Simulation summary

Ba-Pb compound BaPb (Cmcm); DFT-r2SCAN; volume 41.8 Å³/atom
FeTe (Cmme); r2SCAN linear response, Monte Carlo; Néel temperature by linear response 789 K; vs measured: FeTe (tetragonal, P4/nmm): Néel temperature 70 K
CuSnO3 (P-1); DFT-r2SCAN; volume 11.7 Å³/atom
Y-Rh-Al compound YRh2Al3 (P6/mmm); DFT-r2SCAN; volume 17.0 Å³/atom
yttrium palladium arsenide YPdAs (Pnma); DFT-r2SCAN; density 7.78 g/cm³; energy above competing phases -1 meV/atom; cohesive energy 5.00 eV/atom; states at Fermi level 0.02 per eV per atom
sodium cobalt sulfide NaCoS2 (P-3m1); DFT-r2SCAN; density 3.76 g/cm³; cohesive energy 3.77 eV/atom
lithium copper platinum oxide LiCuPt6O8 (Pm-3); DFT-r2SCAN; volume 11.4 Å³/atom
NiB2O4 (nickel metaborate) (P6122); r2SCAN+U (remark: the magnetic order is undecided); net moment 0.29 μB/atom
CaI2 (P-3m1); vdW-DF3-opt2; volume 39.3 Å³/atom
1T'''-molybdenum(IV) sulfide (P31m); r2SCAN+D4; lowest optical vibration at Γ -3 cm⁻¹; highest vibration at Γ, with the longitudinal shift 476 cm⁻¹
lithium nickel cobalt oxide Li3Ni4CoO8 (C2/m); DFT-r2SCAN; energy of formation -1.50 eV/atom
ytterbium palladium germanide Yb2PdGe6 (Amm2); the free ion's multiplets; free f ion's effective moment at 300 K 4.5 μB
SrAgAs (P63/mmc); HSE06 with spin-orbit coupling; calculated band gap 0.42 eV
cesium nickel tungsten chloride CsNiWCl6 (P-6m2); r2SCAN+U+rVV10; energy of formation -1.32 eV/atom
spinel cadmium aluminate; r2SCAN+rVV10; net moment 0.00 μB/atom
NiGeSe3 (R-3); r2SCAN+rVV10; net moment 0.20 μB/atom
Sr2BN2I (P-6m2); G₀W₀@r2SCAN; calculated excess of the least direct gap over the band gap by G0W0, before the exciton 0.44 eV
lanthanum actinium nickel oxide LaAcNiO4 (I4mm); r2SCAN linear response; magnon bandwidth by linear response 162 meV; Curie-Weiss temperature by linear response -500 K; magnon speed by linear response 68.1 km/s
uranium cobalt silicide U2Co3Si (P63/mmc); DFT-r2SCAN; shear modulus 85 GPa; Young's modulus 220 GPa
FeBr2 (ferrous bromide) (Pnnm); r2SCAN+U+rVV10; calculated least direct gap 3.03 eV
double perovskite Cs2InSbBr6; DFT-r2SCAN; volume 39.7 Å³/atom
cesium sodium arsenide Cs2NaAs7 (P21); r2SCAN+rVV10; density 4.15 g/cm³; energy above competing phases 12 meV/atom; cohesive energy 2.86 eV/atom
nickel zinc germanide NiZnGe (Cmce); DFT-r2SCAN; net moment 0.00 μB/atom
Li-Eu-Bi compound LiEuBi (Pnma); DFT-r2SCAN; volume 27.6 Å³/atom